Calculated properties

DD-PBE0 on HSE06 geometries gives As_{C}–v_{C} in diamond (C) (spin-1 center with charge +1, near-D3d configuration) a net spin on all the As atoms of -0.01 electrons and a net spin on all the C atoms of 2.01 electrons.
PBEsol on HSE06 geometries gives As_{Si}–N_{i} in 4H-SiC (polytype: 4H, site: Si (k), charge: +1, electron spin: 1/2, defect point group: ~C1) a net spin on all the As atoms of 0.01 electrons, a net spin on all the C atoms of 0.79 electrons, a net spin on all the N atoms of 0.09 electrons and a net spin on all the Si atoms of 0.12 electrons.